First-principles data

v2-sregTM predicts that Cr<sub>4</sub>Ge<sub>2</sub>CN [P-3m1] (spins alternating (11-20) planes) has a N(E) within ~0.4 eV of E<sub>F</sub> of 0.666 states/eV per atom and a largest local spin magnetic moment μ<sub>spin</sub> of 2.267 μB. revTPSS gives Sn3P4 [P-43m] a formation enthalpy of 0.03 eV per atom. B1WC gives CO<sub>2</sub> [Pbcn] (at 4 GPa) a computed band-gap energy of 8.37 eV. optB86b-vdW predicts that TiPt7 [Fm-3m] has a N(E) within ~0.2 eV of E<sub>F</sub> of 1.063 states/eV per atom. r²SCAN predicts that CdSeO<sub>4</sub> [Cmcm] has a volume of 14.3 Å³ per atom. r²SCAN gives CuTaVO<sub>6</sub> [P-1] (P-1 order with 33% unlike pairs) (remark: not the ground state) a volume of 11.7 Å³ per atom. r²SCAN+rVV10 gives NbW<sub>2</sub>Se<sub>2</sub>Te<sub>4</sub> [P3m1] a computed band-gap energy of 0.00 eV. rev-vdW-DF2 predicts that HfSn<sub>2</sub>SSe<sub>5</sub> [P3m1] (-1.5% uniaxial strain along [1-100]) has a CBM effective mass of 0.39 m_0.